First-principles data

According to a learned potential, on a structure that the potential relaxed and DFT didn't, HgO₃Pt (space group #167) has an equilibrium volume V0 from ML force field relaxation only (no DFT relaxation) of 11.48 Å^3/atom, an energy of formation ΔEf from a machine-learned interatomic potential at the geometry optimized with that potential rather than DFT of -0.426 eV per atom and a MLIP energy above competing phases (MLIP-relaxed structure, no DFT relaxation) of 130 meV atom⁻¹.
According to DFT (r2SCAN), N₇Ta₆W (space group #174) has a net magnetization of 0.00 μ_B/atom.
According to DFT (r2SCAN), O₂RbSc (space group #194) has a clamped-ion permittivity ε∞ computed with the r2SCAN functional of 3.77.
At the an optimally tuned hybrid with spin-orbit coupling level, Li3BaCaPN4 (space group P21) shows a calculated bandgap of 3.58 eV.
According to DFT (r2SCAN), Ac₃Cu₄Si₄ (space group #71) has a mass density of 7.56 g/cm^3, an energy relative to the most stable decomposition products of 34 meV atom⁻¹, an atomisation energy per atom of 4.60 eV per atom and an electronic DOS g(EF) of 0.39 per eV per atom.
At the DFT (r2SCAN) level, RbSc4Zr2B10O2 (space group P-6m2) shows a net magnetization of 0.00 μ_B/atom.
At the r2SCAN+U level, a (1-11)-oriented FeNiO₆Ti₂ surface (space group #1) (on: cation) shows a CO adsorption energy (ΔE_ads) at a cationic metal or metalloid center of -0.66 eV.
At the HSE06 (on a learned potential's structures, which DFT didn't relax again where its forces were small, with any size correction from that potential's own relaxations, and in HSE06's lattice) level, Ac₂O₇Zr₂ (space group #227) (ion: Cu, by: interstitial, directions: 1) shows an Em (Cu_i, lowest-barrier path, HSE06) of 1.65 eV.